Computed values

(101) Ru2CoAl2 surface [I4/mmm], 9.0 Å film; PBEsol+DMFT; maximum long-time d-shell magnetic moment in the paramagnetic phase 1.671 μB; largest equal-time local magnetic moment of any d shell 1.934 μB; effective mass enhancement 3.905
MgMoN2 [P63/mmc], Cu substituting for Mo, 1 in 8; PBEsol+DMFT; maximum long-time d-shell magnetic moment in the paramagnetic phase 0.219 μB; largest equal-time local magnetic moment of any d shell 1.666 μB
(001) NiBiSe surface [P213], 9.2 Å film; PBEsol+DMFT; maximum long-time d-shell magnetic moment in the paramagnetic phase 0.278 μB; largest equal-time local magnetic moment of any d shell 1.022 μB; effective mass enhancement 1.471
Co20Al3B6 [Fm-3m], Br substituting for B (Br_{B}), 1 in 6; PBEsol+DMFT; maximum long-time d-shell magnetic moment in the paramagnetic phase 0.720 μB; largest equal-time local magnetic moment of any d shell 1.561 μB
6R-TaS2, Mo substituting for Ta (Mo_{Ta}) (site 1 of 2), 1 in 8; PBEsol+DMFT; maximum long-time d-shell magnetic moment in the paramagnetic phase 0.608 μB; largest equal-time local magnetic moment of any d shell 1.865 μB
MnPSe4 [C2/m], As substituting for Se (As_{Se}) (next to 1 Mn and 2 P), 1 in 24; PBEsol+DMFT; maximum long-time d-shell magnetic moment in the paramagnetic phase 2.919 μB; largest equal-time local magnetic moment of any d shell 3.209 μB
Ta2NiS4 [P-3m1]; PBEsol+DMFT; maximum long-time d-shell magnetic moment in the paramagnetic phase 0.460 μB; largest equal-time local magnetic moment of any d shell 1.042 μB; effective mass enhancement 1.823
Co2WSi2 [Fmmm]; PBEsol+DMFT; maximum long-time d-shell magnetic moment in the paramagnetic phase 0.145 μB; largest equal-time local magnetic moment of any d shell 1.328 μB; effective mass enhancement 1.220
CuAg3O4 [Fmmm]; PBEsol+DMFT (remark: doubtful: the run may have ended in a false, metastable or unconverged electronic or spin state); maximum long-time d-shell magnetic moment in the paramagnetic phase 0.009 μB; largest equal-time local magnetic moment of any d shell 0.338 μB; effective mass enhancement 1.000
RuIr3Co2 [P-1]; PBEsol+DMFT (remark: not the ground state); maximum long-time d-shell magnetic moment in the paramagnetic phase 0.501 μB; largest equal-time local magnetic moment of any d shell 1.577 μB; effective mass enhancement 1.486
(100) SmNi2Si2 surface [I4/mmm], 4.0 Å film; PBEsol+DMFT; maximum long-time d-shell magnetic moment in the paramagnetic phase 0.059 μB; largest equal-time local magnetic moment of any d shell 0.979 μB; effective mass enhancement 1.125
Ca2Cu3O5 [Cmmm]; PBEsol+DMFT; maximum long-time d-shell magnetic moment in the paramagnetic phase 0.342 μB; largest equal-time local magnetic moment of any d shell 0.906 μB; effective mass enhancement 3.134
BaH2Ni3V2O10 [R-3m]; PBEsol+DMFT (remark: not the ground state); maximum long-time d-shell magnetic moment in the paramagnetic phase 1.828 μB; largest equal-time local magnetic moment of any d shell 1.876 μB
Fe3GeTe2 [P63/mmc], sheet, 1 layer; PBEsol+DMFT; maximum long-time d-shell magnetic moment in the paramagnetic phase 1.883 μB; largest equal-time local magnetic moment of any d shell 2.382 μB; effective mass enhancement 3.486
(001) TiTa5 surface [P21/m], 16.0 Å film; PBEsol+DMFT; maximum long-time d-shell magnetic moment in the paramagnetic phase 0.246 μB; largest equal-time local magnetic moment of any d shell 1.622 μB; effective mass enhancement 1.050
LiLa2FeO6 [R-3]; PBEsol+DMFT (remark: not the ground state); maximum long-time d-shell magnetic moment in the paramagnetic phase 2.821 μB; largest equal-time local magnetic moment of any d shell 3.092 μB
(110) MnGa2O4 surface [C2/m], 11.5 Å film; PBEsol+DMFT (remark: not the ground state); maximum long-time d-shell magnetic moment in the paramagnetic phase 4.837 μB; largest equal-time local magnetic moment of any d shell 4.854 μB
MnPtCuAl [F-43m]; PBEsol+DMFT; maximum long-time d-shell magnetic moment in the paramagnetic phase 3.552 μB; largest equal-time local magnetic moment of any d shell 3.697 μB
Ta2MoAl8Ni [P3m1]; PBEsol+DMFT; maximum long-time d-shell magnetic moment in the paramagnetic phase 0.080 μB; largest equal-time local magnetic moment of any d shell 1.783 μB; effective mass enhancement 1.063
(110) TiMnFePt surface [F-43m], 4.2 Å film; PBEsol+DMFT; maximum long-time d-shell magnetic moment in the paramagnetic phase 3.544 μB; largest equal-time local magnetic moment of any d shell 3.700 μB
Cs3MnCl5 [I4/mcm], neutral Cl vacancy (V_{Cl}) (next to 6 Cs), 36-atom cell; PBEsol+DMFT; maximum long-time d-shell magnetic moment in the paramagnetic phase 4.847 μB; largest equal-time local magnetic moment of any d shell 4.862 μB
Co3Si [I4/mmm]; PBEsol+DMFT; maximum long-time d-shell magnetic moment in the paramagnetic phase 1.531 μB; largest equal-time local magnetic moment of any d shell 1.813 μB
CoNi3Cu2 [Pmn21]; PBEsol+DMFT; maximum long-time d-shell magnetic moment in the paramagnetic phase 1.164 μB; largest equal-time local magnetic moment of any d shell 1.685 μB; effective mass enhancement 2.630
(110) IrCo2Al surface [P4/mmm], 7.4 Å film; PBEsol+DMFT; maximum long-time d-shell magnetic moment in the paramagnetic phase 0.628 μB; largest equal-time local magnetic moment of any d shell 1.555 μB; effective mass enhancement 1.651
ScTaRuFe [F-43m]; PBEsol+DMFT; maximum long-time d-shell magnetic moment in the paramagnetic phase 0.164 μB; largest equal-time local magnetic moment of any d shell 1.697 μB
HfCoAl2 [P4/mmm], neutral Co self-interstitial (Co_{i}), 32-atom cell; PBEsol+DMFT; maximum long-time d-shell magnetic moment in the paramagnetic phase 0.365 μB; largest equal-time local magnetic moment of any d shell 1.381 μB
TiSiO4 [F-43m], Hf substituting for Ti (Hf_{Ti}), 25% Hf; PBEsol+DMFT; maximum long-time d-shell magnetic moment in the paramagnetic phase 0.021 μB; largest equal-time local magnetic moment of any d shell 1.203 μB
hexagonal Mn3Ge [P63/mmc], W substituting for Ge, 1 in 6; PBEsol+DMFT; maximum long-time d-shell magnetic moment in the paramagnetic phase 2.894 μB; largest equal-time local magnetic moment of any d shell 3.234 μB
(110) V2IrTe6 surface [C2/m], 7.7 Å film; PBEsol+DMFT; maximum long-time d-shell magnetic moment in the paramagnetic phase 1.968 μB; largest equal-time local magnetic moment of any d shell 2.561 μB
YMn2Si [R3m]; PBEsol+DMFT; maximum long-time d-shell magnetic moment in the paramagnetic phase 0.554 μB; largest equal-time local magnetic moment of any d shell 2.078 μB; effective mass enhancement 1.426
MnFeGa [I4mm], Ni substituting for Fe (Ni_{Fe}), 11.1% Ni; PBEsol+DMFT; maximum long-time d-shell magnetic moment in the paramagnetic phase 1.045 μB; largest equal-time local magnetic moment of any d shell 2.294 μB
(100) ErFe2B2 surface [I4/mmm], 3.6 Å film; PBEsol+DMFT; maximum long-time d-shell magnetic moment in the paramagnetic phase 1.502 μB; largest equal-time local magnetic moment of any d shell 2.188 μB; effective mass enhancement 3.346